First-principles data

- H2ZrMoO6 [R-3, no. 148]: DFT-PBE calculated smallest direct gap 1.913 eV
- In4P3As [Amm2, no. 38], uniaxial [001] strain of +2%, laterally clamped: DFT-PBEsol (remark: doubtful: the gap is so narrow that the bands may be crossed or inverted) calculated smallest direct gap 0.129 eV
- indium gallium aluminum nitride InGaAl4N6 [Cm, no. 8]: HSE06@PBE calculated smallest direct gap 3.712 eV
- magnesium cadmium zinc oxide MgCdZnO3 [P3m1, no. 156], +1.5% uniaxial deformation along [0001]: GW (G0W0@PBE) calculated smallest direct gap 1.128 eV